Calculated properties

Within HSE, Al2WO6 in P4_2/mnm, tetragonal is found to have an energy of formation of -2.66 eV/atom.